Computed values

## Au(111) [Fm-3m] covered by WN(0001) [P-6m2], coincidence cell 2
r²SCAN+rVV10 results
work of separation: 3.78 J/m²
shortest distance across: 2.65 Å
contact potential: -0.0196 eV

## CaNb2O6(110) [Pbcn] covered by SrCaSn(001) [Pnma]
r²SCAN+rVV10 results
work of separation: 1.73 J/m²
shortest distance across: 2.21 Å
interface dipole: -1.43 eV

## W2B(211) [I4/mcm] covered by Sn(110) [I41/amd]
r²SCAN+rVV10 results
work of separation: 2.73 J/m²
shortest distance across: 2.39 Å
contact potential: -0.314 eV

## MgPSe3(0001) [R-3] covered by Pt(111) [Fm-3m]
r²SCAN+rVV10 results
remark: this method failed a lab check: work of separation
work of separation: 1.20 J/m²

## RbHoS2(0001) [R-3m] covered by Au(111) [Fm-3m], coincidence cell 2
r²SCAN+rVV10 results
remark: this method failed a lab check: work of separation
work of separation: 0.439 J/m²

## P-3m1 ThCu2P2(0001) on R-3c Al2O3(0001)
r²SCAN+rVV10 results
work of separation: 0.857 J/m²
shortest distance across: 2.05 Å
interface dipole: -0.172 eV

## AgGaS2(101) [I-42d] covered by CuAl(001) [C2/m]
r²SCAN+rVV10 results
remark: this method failed a lab check: work of separation
work of separation: 1.53 J/m²

## Ga2O3(0001) (corundum structure) covered by Pt(111)
r²SCAN+rVV10 results
remark: this method failed a lab check: a work of adhesion's change between two substrates
work of separation: 1.25 J/m²
work of adhesion (at most twice the metal's surface energy): 1.25 J/m²
contact angle: 114 degrees

## Fddd Ag2SO4(001) on P63/mmc WSe2(0001)
r²SCAN+rVV10 results
work of separation: 0.445 J/m²
shortest distance across: 3.03 Å
interface dipole: 0.795 eV

## R-3c LaAlO3(11-20) on I41/a CaMoO4(001), fit 2
r²SCAN+rVV10 results
work of separation: 0.973 J/m²
shortest distance across: 1.92 Å
interface dipole: 0.268 eV

## AgInO2(01-12) [R-3m] covered by PtCoO2(0001) [R-3m]
r²SCAN+rVV10 results
remark: this method failed a lab check: work of separation
work of separation: 2.86 J/m²

## Hf-terminated SrHfO3(101) (orthorhombic perovskite structure) covered by Pd(001)
r²SCAN+rVV10 results
remark: this method failed a lab check: a work of adhesion's change between two substrates
work of separation: 1.60 J/m²
work of adhesion (at most twice the metal's surface energy): 1.60 J/m²
contact angle: 104 degrees